Calculated properties

Formula; Space group; System; Method; Calculated electronic band gap [eV]
Ca₅Zn₄Ga; No. 123; (110) surface plane, 10.2 Å thin film; r²SCAN+SOC; 0.00